DFT results

2H-AlAuO2 (P6_3/mmc, No. 194) was studied in HSE06, where its formation energy equals -1.93 eV/atom.